{"compound": "C15H13NO7S", "space_group": "P-1", "method": "r²SCAN+rVV10", "conduction-band effective mass at 3° from the a axis [m_e]": 5.4, "effective electron mass at 17° to the [1−1−1] direction [m_e]": 50}
{"compound": "BiSb3Te6", "space_group": "R-3m", "method": "r²SCAN+rVV10", "conduction-band effective mass parallel to the ab plane [m_e]": 0.13, "me*[001] [m_e]": 0.40}
{"compound": "RaCaOsO6", "space_group": "P312, #149", "method": "DFT-r2SCAN", "conduction-band effective mass parallel to the ab plane [m_e]": 1.8, "me*[001] [m_e]": 1.3}
{"compound": "VF5", "space_group": "Pnma, #62", "method": "r²SCAN+rVV10", "a-axis electron effective mass [m_e]": 2.4, "me*[001] [m_e]": 5.2}
{"compound": "ordered CdTe0.5Se0.25S0.25", "space_group": "I-42m, #121", "method": "r²SCAN+rVV10", "conduction-band effective mass parallel to the ab plane [m_e]": 0.11, "me*[001] [m_e]": 0.11}
{"compound": "SrLaMgTaO6", "space_group": "Pc, #7", "method": "DFT-r2SCAN", "b-axis electron effective mass [m_e]": 1.8, "effective electron mass at 6° to the ab-plane normal [m_e]": 2.5, "conduction-band effective mass at 6° from the a axis [m_e]": 3.4}
{"compound": "NpO3", "space_group": "I4/mcm, #140", "method": "DFT-r2SCAN", "conduction-band effective mass parallel to the ab plane [m_e]": 4.2, "me*[001] [m_e]": 0.98}
{"compound": "Mn4(PO4)3", "space_group": "Cc, #9", "method": "r²SCAN+U", "b-axis electron effective mass [m_e]": 1.2, "me*[001] [m_e]": 1.2}
{"compound": "PbBi2Te2Se2", "space_group": "R-3m", "method": "r²SCAN+rVV10", "conduction-band effective mass parallel to the ab plane [m_e]": 0.12, "me*[001] [m_e]": 0.31}
{"compound": "InPS4", "space_group": "I-4, #82", "method": "DFT-r2SCAN", "conduction-band effective mass parallel to the ab plane [m_e]": 0.56, "me*[001] [m_e]": 0.65}
{"compound": "sarcopside-type Ni3(PO4)2", "space_group": "P21/c", "method": "r²SCAN+U", "a-axis electron effective mass [m_e]": 3.8, "b-axis electron effective mass [m_e]": 8.8}
{"compound": "CsLiAs", "space_group": "C2/m, #12", "method": "r²SCAN+rVV10", "effective electron mass at 10° to the [101] direction [m_e]": 0.29, "effective electron mass at 4° to the [10−1] direction [m_e]": 0.41, "b-axis electron effective mass [m_e]": 0.52}